Computed values

[r2SCAN+rVV10] amorphous SiO2 (4.1 OH per nm²) with Ru(tmm)(CO)3 chemisorbed as O-Ru(CO)3(tmm·H)* via H transfer from O-H* to the tmm ligand, H2 adsorbed, slab cell with a surface area of 1.45 nm² (remark: one patch of a glass that a learned potential made; the slab has a lower form): shortest distance from the molecule's H to the surface's O = 2.54 Å, net Bader charge of the adsorbed molecule = 0.00 e
[r2SCAN+rVV10] a-TiO2 with an OH site density of 4.1 sites/nm², tricarbonyl(trimethylenemethane)ruthenium adsorbed on a full inhibitor layer of ethanol (bound by EtOH + OH* → C2H5O* + H2O; 4.1 per nm²), less one molecule per cell,, slab cell with a surface area of 1.46 nm² (remark: one patch of a glass that a learned potential made): shortest distance from the molecule's H to the surface's O = 2.39 Å, height of the precursor's Ru above the undisturbed layer's top heavy atom = 0.6 Å, net Bader charge of the adsorbed molecule = 0.00 e
[r2SCAN+rVV10] Cu2O(100) slab with 5.6 bridge-bonded OH per nm² (native Cu oxide model), tricarbonyl(trimethylenemethane)ruthenium adsorbed on a full inhibitor layer of ethanol (bound by EtOH + OH* → C2H5O* + H2O; 5.6 per nm²), less one molecule per cell,, slab cell with a surface area of 1.43 nm²: shortest distance from the molecule's H to the surface's O = 2.44 Å, height of the precursor's Ru above the undisturbed layer's top heavy atom = 2.8 Å, net Bader charge of the adsorbed molecule = -0.01 e
[r2SCAN+rVV10] β-Si3N4(0001) with 6.0 OH and 6.0 NH per nm², carrying the product of O-H* + MoF6 → O-MoF5* + HF, H2 adsorbed, slab cell with a surface area of 1.50 nm² (remark: the slab has a lower form): shortest distance from the molecule's H to the surface's O = 2.75 Å, net Bader charge of the adsorbed molecule = 0.00 e
[r2SCAN+rVV10] amorphous InGaZnO4 with 6.9 OH per nm², tetrakis(dimethylamido)hafnium adsorbed on a full inhibitor layer of (dimethylamino)trimethylsilane (bound by SiMe3(NMe2) + H* → SiC3H9* + C2H7N; 3.4 per nm²), less one molecule per cell,, 1.16 nm² cell (remark: one patch of a glass that a learned potential made; the slab has a lower form): shortest distance from the molecule's H to the surface's O = 2.36 Å, height of the precursor's Hf above the undisturbed layer's top heavy atom = 2.4 Å, net Bader charge of the adsorbed molecule = 0.00 e
[r2SCAN+rVV10] bare W(110), H2 adsorbed on a full inhibitor layer of methanesulfonic acid (bound by MeSO3H → CH3SO3* + ½ H2; 6.1 per nm²), 1.48 nm² cell: shortest distance from the molecule's H to the surface's O = 2.44 Å, net Bader charge of the adsorbed molecule = 0.00 e
[r2SCAN+rVV10] a-Al2O3 with an OH site density of 7.2 sites/nm², phenol adsorbed, slab cell with a surface area of 1.11 nm² (remark: includes a surface proton's move; one patch of a glass that a learned potential made; the slab has a lower form): shortest distance from the molecule's H to the surface's O = 1.43 Å, shortest distance from the molecule's O to the surface's H = 1.50 Å, elongation of the molecule's most stretched O-H bond on adsorption = 10 %, net Bader charge of the adsorbed molecule = 0.00 e
[r2SCAN+rVV10] a-HfO2 with an OH site density of 6.7 sites/nm², methoxo(methyl)bis(methylcyclopentadienyl)hafnium adsorbed on a full inhibitor layer of (dimethylamino)trimethylsilane (bound by SiMe3(NMe2) + H* → SiC3H9* + C2H7N; 2.5 per nm²), less one molecule per cell,, slab cell with a surface area of 1.19 nm² (remark: one patch of a glass that a learned potential made): shortest distance from the molecule's H to the surface's O = 2.36 Å, height of the precursor's Hf above the undisturbed layer's top heavy atom = -0.9 Å, net Bader charge of the adsorbed molecule = -0.01 e